Simulation summary

a-Sb10As9Si5S76 was studied in HSE06 (remark: a learned potential made the glass; the network and its density may be an artifact of the potential), where its calculated electronic gap not counting tail states equals 2.833 eV. a-Sb23Se77 was studied in HSE06 (remark: a learned potential made the glass; the network and its density may be an artifact of the potential), where its calculated electronic gap not counting tail states equals 1.946 eV. amorphous Sb24S76 was studied in r2SCAN+D3 (remark: a learned potential made the glass; the network and its density may be an artifact of the potential), where its calculated electronic gap not counting tail states equals 1.941 eV. a-Sb15Ge9Se76 was studied in r2SCAN+D3 (remark: a learned potential made the glass), where its calculated electronic gap not counting tail states equals 1.659 eV. a-Si11Sb9S80 was studied in HSE06 (remark: a learned potential made the glass; the network and its density may be an artifact of the potential), where its calculated electronic gap not counting tail states equals 3.223 eV. Within HSE06, a-Sb12Si7Se70.5S10.5 (remark: a learned potential made the glass; the network and its density may be an artifact of the potential) is found to have a calculated electronic gap not counting tail states of 2.276 eV.